Computed values

Task: estimate the r2SCAN shifted to the HSE06 gap result for Rb2MgO2 (space group Ibam).
Answer: lowest photon energy with direct absorption coefficient α_dir ≥ 1 μm⁻¹ 4.49 eV, calculated onset energy in excess of the band gap Eg 0.51 eV, lowest photon energy with direct absorption coefficient α_dir ≥ 10 μm⁻¹ 5.37 eV, absorption coefficient at 589 nm from direct transitions 0.00 per μm and ideal solar cell efficiency for a 0.5 μm thick absorber with direct absorption only 0.0 %

Task: estimate the r2SCAN+rVV10 result for CsK2InCl4 (space group P2/m).
Answer: volume 33.3 Å^3/atom